First-principles data

Calculations on Ir1 Mn1 O6 Zn1 (space group No. 163) with r2SCAN+U and HSE06 yield an ε$_{∞}$ of 9.11, an ε$_{ion}$ of 15.3, a refractive index of 3.02, a n$_{max}$ − n$_{min}$ of 0.823, a normal-incidence reflectance below the band gap of 0.252 and an electronic polarisability of 16.3 Å³ per formula unit.
Calculations on F6 Rh1 Zn1 (space group No. 148) with HSE06 hybrid DFT yield an ε$_{∞}$ of 2.86, a refractive index of 1.69, a n$_{max}$ − n$_{min}$ of 0.035, a normal-incidence reflectance below the band gap of 0.066 and an electronic polarisability of 8.94 Å³ per formula unit.
Calculations on Ba3Ca2Ge2N6 (space group C2/c) with HSE06 hybrid DFT yield an ε$_{∞}$ of 5.13, a refractive index of 2.26, a n$_{max}$ − n$_{min}$ of 0.038, a normal-incidence reflectance below the band gap of 0.150 and an electronic polarisability of 32.7 Å³ per formula unit.
With r2SCAN meta-GGA, we obtain for K1 Li6 O6 Ta1 (space group No. 166) an ε$_{∞}$ of 3.19, an ε$_{ion}$ of 7.87, a refractive index of 1.79, a n$_{max}$ − n$_{min}$ of 0.030, a normal-incidence reflectance below the band gap of 0.080 and an electronic polarisability of 14.0 Å³ per formula unit.
With HSE06 hybrid DFT, we obtain for indium monotelluride (space group No. 160) an ε$_{∞}$ of 8.24, a refractive index of 2.87, a n$_{max}$ − n$_{min}$ of 0.154, a normal-incidence reflectance below the band gap of 0.234 and an electronic polarisability of 12.1 Å³ per formula unit.
With r2SCAN meta-GGA, we obtain for Al1 Ba1 N7 O2 Si5 (space group No. 1) an ε$_{∞}$ of 3.76, an ε$_{ion}$ of 8.57, a refractive index of 1.94, a n$_{max}$ − n$_{min}$ of 0.038, a normal-incidence reflectance below the band gap of 0.102 and an electronic polarisability of 22.4 Å³ per formula unit.
Measurements on Zn3(AsO4)2·8H2O (C2/m) find a refractive index of 1.638 (koettigite, at 589 nm). Calculations on köttigite (Zn$_{3}$(AsO$_{4}$)$_{2}$·8H$_{2}$O) with HSE06 hybrid DFT yield an ε$_{∞}$ of 2.70, a refractive index of 1.64, a n$_{max}$ − n$_{min}$ of 0.054, a normal-incidence reflectance below the band gap of 0.059 and an electronic polarisability of 26.2 Å³ per formula unit.
With r2SCAN+U and HSE06, we obtain for Hf1 O6 V2 (space group No. 8) an ε$_{∞}$ of 5.09, an ε$_{ion}$ of 20.9, a refractive index of 2.26, a n$_{max}$ − n$_{min}$ of 0.151, a normal-incidence reflectance below the band gap of 0.149 and an electronic polarisability of 13.9 Å³ per formula unit.